Computed values

GGA-PBEsol predicts that AlTiAu2 (#225) has a bulk modulus of 158 GPa.
GGA-PBEsol predicts that Ac4GeTe3 (#65) has a bulk modulus of 56 GPa.
r²SCAN predicts that Mg4Ag3Al (Im-3m) has a bulk modulus of 67 GPa.
r²SCAN predicts that HgHf4N3 (P63/mmc) has a bulk modulus of 205 GPa.
r²SCAN gives CrGaO3 (#148) a bulk modulus of 235 GPa.
r2SCAN+rVV10 predicts that PtIrTe3 (R-3m) has a bulk modulus of 66 GPa.
r²SCAN gives TaNiSi (Pnma) a bulk modulus of 238 GPa.
r2SCAN+rVV10 predicts that Sc4TaN5 (C2/m) has a bulk modulus of 245 GPa.
r²SCAN predicts that Zn3Ir (#221) has a bulk modulus of 166 GPa.
r²SCAN gives D022-Ga3Ti a bulk modulus of 113 GPa.
r²SCAN gives Ti6O7 (C2/m) a bulk modulus of 212 GPa.
r2SCAN+U gives Ni11Zn2O13 (#71) a bulk modulus of 209 GPa.
r²SCAN predicts that Co4TaTi5 (#123) has a bulk modulus of 158 GPa.
r²SCAN gives ZrAgKS3 (#11) a bulk modulus of 36 GPa.
LDA gives Nb4TaSe2S2 (#12) a bulk modulus of 145 GPa.
r²SCAN predicts that TaLi7O6 (#146) has a bulk modulus of 103 GPa.
r2SCAN+rVV10 predicts that IrSbS (Pca21) has a bulk modulus of 160 GPa.
r²SCAN gives AgHg2InS4 (I-42m) a bulk modulus of 59 GPa.
r²SCAN predicts that TlSe-type InTlS2 has a bulk modulus of 28 GPa.
r²SCAN predicts that SnHf7O16 (#1) has a bulk modulus of 201 GPa.
r²SCAN predicts that Pt5Ga3 (Cmmm) has a bulk modulus of 212 GPa.
r²SCAN gives AcPt3 (P63/mmc) a bulk modulus of 160 GPa.
r²SCAN gives Hg5AgPd6 (#10) a bulk modulus of 131 GPa.
r2SCAN+rVV10 predicts that Cd4HgSe5 (#160) has a bulk modulus of 54 GPa.